Calculated properties

We ran v2-sregTM on the (101) surface of Co2Al3 [I4/mmm] (8.6 Å film) and found that its near-Fermi-level density of states (DOS, window half-width ≈ 0.2 eV) is 0.382 states/eV per atom, its spin polarisation of the electronic states near the Fermi level is 17.75 % and its maximum local spin moment is 0.951 μB.

We ran HSEsol on a Co_Ni center in Cu2NiAsS4 [I-42m] (1 of 4 replaced) (remark: doubtful) and found that its total magnetic moment per cell is 1.314 μB and its maximum local spin moment is 2.173 μB.